DFT results

Q: What does r2SCAN give for Cd5Se3Te2 (space group R3m, #160)?
A: The formation energy is -0.67 eV/atom.

Q: What does PBEsol+DMFT give for P at the Se position (site 4 of 4) in Mo2NbSe8V (space group P-6m2, #187) (1 in 24)?
A: The largest lasting moment of a d shell in the paramagnet is 0.639 μB and the largest instantaneous moment of a d shell is 1.902 μB.

Task: estimate the r²SCAN+D3(BJ) result for NiO2 (space group R-3m) (remark: doubtful).
Answer: hole mass (harmonic mean over directions) 3.571 m_e

Task: estimate the BEEF-vdW result for Se at the Te position in Ga2S2Te (space group I41md, #109) (1 in 6) (remark: doubtful: it includes the strain energy of another functional's geometry).
Answer: substitution energy -0.32 eV